Computed values

Mo (Im-3m, #229) | PW91 | avg. Fermi velocity vF: 7.859 10⁵ m/s
AlGaS3 (R3c, #161) | DFT-PBE | cell volume per atom: 18.2 Å³/atom
ordered Hf0.5Zr0.5O2 (P-4m2, #115), [110] axis strained uniaxially by +1% | DFT-PBE | E_strained − E_unstrained: 1.384 meV atom⁻¹ | applied uniaxial stress (σ > 0 for tension): 4.008 GPa
BiMn2SbO6 (Cm) | DFT-PBE | total magnetic moment per atom: 0.80 μ_B/atom
AlBPSb (R3m, #160) | PBEsol+D3(BJ) | me*: 0.31 m₀
CEuOSi (P3m1, #156) | DFT-r2SCAN (remark: doubtful: it includes the strain energy of another functional's geometry) | formation energy per atom: -0.31 eV atom⁻¹
Zr2CN (Pnnm) | DFT (LDA) (remark: doubtful: it includes the strain energy of another functional's geometry) | relative energy E_rel (reference: Pm ordering): 6.863 meV atom⁻¹
CaHf2O6Sr (P4/mmm, #123), P = 3 GPa | DFT-PBE | me*: 0.49 m₀
ordered Cd0.5Hg0.5S (P3m1, #156), [11-20] axis strained uniaxially by +1% | DFT (LDA) | E_strained − E_unstrained: 0.347 meV atom⁻¹ | applied uniaxial stress (σ > 0 for tension): 0.455 GPa
Al3Ni3YZr2 (Imm2, #44), under biaxial strain of +1.2% in the (001) plane | DFT-PBE | lattice parameter a: 7.216 angstrom | lattice parameter b: 12.23 angstrom | lattice constant c: 6.918 angstrom | ρ_calc: 5.746 g cm⁻³ | avg. NN distance rNN: 2.602 angstrom | shortest Ni–X distance (X in the first shell): 2.469 angstrom
CoSi8Ti3 (Pm-3m, #221) | PET-OMat-S (machine-learned potential) | bulk modulus: 105 GPa
GaB7N8 (Imm2) | rev-vdW-DF2 | me*: 0.59 m₀
BeCSeSi, nanosheet | RPBE+D3+SOC | calculated bandgap: 0.77 eV
CrS2 (P-3m1), +1.6% biaxial strain in the (0001) plane | DFT-r2SCAN | DOS within ~0.2 eV of EF: 0.484 states/eV per atom | avg. Fermi velocity vF: 4.120 10⁵ m/s | spin polarization P close to the Fermi level: 67.99 % | highest spin moment of any atom: 2.592 μB
kyanite (Al2O5Si) (P-1, #2), P = 1.5 GPa | DFT-r2SCAN | calculated bandgap: 6.72 eV; vs experiment: Al2O5Si (kyanite, P-1) at ambient pressure: band gap 9.4 eV (300 K, normal-incidence specular reflectance)
Ba3Mg2Hf3Bi10 (Amm2) | AM05 | DOS within ~0.4 eV of EF: 0.617 states/eV per atom